HISS predicts that substitutional Cl on the As site in zincblende gallium(III) arsenide (total magnetic moment 1 μB for q = +1 and 0 μB for q = 0) (remark: one charge is never the lowest (negative U); one vibration describes it poorly; such barriers missed their lab check, and real ones can be far lower) has an E_b,n (classical, CC diagram, q = +1 before capture) of 0.16 eV.

r2SCAN+rVV10 on r2SCAN geometries gives ruthenium interstitial in amorphous SnO₂ (charge: +4, configurational average over supercells) (remark: not checked against measurements; a learned potential made the glass; charge or spin leaves the guest in some cells; an electronic state is unsure; a saddle is unconfirmed; a lower path may be missing) an overall barrier to travel 10 Å from the most stable position of 8.17 eV.

rev-vdW-DF2 with spin-orbit coupling gives a bilayer of ZrSSe (S-Zr-Se from the bottom) on ZrSSe (Se-Zr-S from the bottom) in AcB CaB stacking (site order: bottom to top, uppercase = anion) (remark: not checked against measurements) a VB edge position at Γ relative to E_vac on the upper side of -5.882 eV, a share of the VBM partial charge density in layer 1 from the bottom of 39 %, a share of the VBM partial charge density in layer 2 from the bottom of 61 %, an E_CBM(M) − E_vac (top side) of -5.399 eV, a fraction of the CBM state localized on layer 1 from the bottom of 76 % and a fraction of the CBM state localized on layer 2 from the bottom of 24 %.

DD-r2SCAN gives a defect pair of Ga on a lattice site and In on a lattice site in diamond-cubic germanium [#227] (total magnetic moment 1 μB for q = -1 and 0 μB for q = -2) (remark: the pair isn't bound at some charges) a mass-weighted displacement ΔQ between charge states -1 and -2 of 2.00 amu^½ Å and a maximum displacement of any atom between the q = -1 and q = -2 geometries of 0.08 angstrom.

optB88-vdW//rev-vdW-DF2 gives the reaction MoBr4* + Si* → MoBr3* + SiBr* on Si-terminated Mo5Si3(110) (remark: the same calculation in rev-vdW-DF2 missed its lab check; only an estimate, as no saddle converged; the top lies below the separated reactants or products) an activation energy E_a (reference: reactants adsorbed separately) of -0.26 eV.

LAK on r2SCAN geometries gives an H atom (neighbours Zn at 1.58 Å (which has 2 O), Ga at 1.85 Å (4 O); nearest O at 2.48 and 2.56 Å) at an O vacancy with one H 2.4 Å away (charge 0; as H on metal; the missing O was bonded to 1 Ga and 3 Zn; the metals nearest to the vacant site are Ga at 1.7 Å, Zn at 2.1 Å, Zn at 2.1 Å, Zn at 2.5 Å and Ga at 3.2 Å) in amorphous Ga-Zn mixed oxide with a molar Ga-to-Zn ratio of 1:5 (remark: not checked against measurements; a learned potential made the glass; this form is never the stable one in HSE06) an A_iso(¹H) of 43.2 MHz, a smallest-magnitude principal value of the ¹H hyperfine tensor of 40.9 MHz, a ¹H HFCC (intermediate-magnitude principal component) of 42.8 MHz and a principal value of A(¹H) with the largest magnitude of 45.8 MHz.

HSE06 hybrid DFT predicts that a near-interface V_O plus F for Al₂O₃ on As-terminated In₀.₅Ga₀.₅As(001) (depth 1.8 Å into a-Al₂O₃ above interface 1, the upper In₀.₅Ga₀.₅As(001) face with As termination) (remark: one site in one model) has a total spin moment in charge state 0 of 1 Bohr magnetons, a distance from the F atom to its nearest bonded neighbor, Al, in the 0 charge state of 1.803 angstrom, an intrinsic atomic orbital (IAO) partial charge of F in charge state 0 of -0.50 e and a largest Hirshfeld atomic magnetic moment, on Al, in charge state 0 of 0.25 Bohr magnetons.

rev-vdW-DF2 with HSE06 band edges predicts that substitutional Bi on the Sc site in Al₇ScN₈ [#8] (ordered structure, atoms exchanged with the bulk elements) (remark: not checked against measurements) has a midgap formation energy of 7.22 eV and a stable charge state q at midgap E_F of 1 e.

r2SCAN with a full core hole gives an O atom (neighbours Ga at 1.91 Å (which has 6 O), In at 2.09 Å (5 O), In at 2.23 Å (6 O)) in amorphous In-Ga mixed oxide with a molar In-to-Ga ratio of 1:2 (quenched, defect-free, sample ID 7, 1 eV broadening applied, energy calibrant: measured ZnO peak) (remark: such values missed their lab check; a learned potential made the glass) a X-ray absorption onset E_onset at the O K edge (0.25 Mb criterion) of 531.46 eV, an O K-edge absorption centroid position in the 528–548 eV window of 538.77 eV, an O K-edge NEXAFS peak position (1st of 4) of 534.4 eV, an O K-edge XAS peak position (peak 2 of 4) of 536.1 eV, an O K-edge photoabsorption peak location (no. 3 of 4) of 540.5 eV and an energy of the 4th of 4 peaks in the oxygen K-edge X-ray absorption spectrum of 546.5 eV.

r2SCAN meta-GGA gives substitutional Mn on the Os site in AlOs [#221] (remark: not checked against measurements) a Mn impurity formation energy, referenced to bulk Mn and bulk Os of -0.23 eV.

HSE06 on r2SCAN geometries predicts that an O atom (bonded to 1 In and 3 Ga; 3.02 Å from the defect) at an O vacancy with one H 6.0 Å away (charge -1; as H on metal; the missing O was bonded to 1 In and 2 Ga; the metals nearest to the vacant site are In at 2.0 Å, Zn at 2.3 Å, Ga at 2.5 Å, Ga at 3.0 Å and In at 3.1 Å) in amorphous InGaZnO_x (In/Ga/Zn molar ratio 2/3/1) (remark: such values missed their lab check; a learned potential made the glass; it may ionize in a larger cell; metals trap two of the electrons, and in HSE06 such forms are almost never as stable as charge +1) has an electric quadrupole coupling constant C_Q of the O-17 nucleus of -2.95 MHz.

r2SCAN+rVV10 gives the reaction O-H* + As(NMe2)3 → O-As(NMe2)2* + HNMe2 (first ligand exchange) on hydroxylated α-Al2O3(0001), with 15.3 bridging OH per nm² (1.37 nm² cell) a TS bond length of the new H-N bond of 1.08 angstrom, a TS bond length of the new As-O bond of 2.59 angstrom, a TS bond length of the scissile O-H bond of 1.64 angstrom and a TS bond length of the scissile As-N bond of 2.07 angstrom.